{"compound": "Zn3O2", "space_group": "Cm", "method": "r²SCAN", "E_form [eV/atom]": -1.28}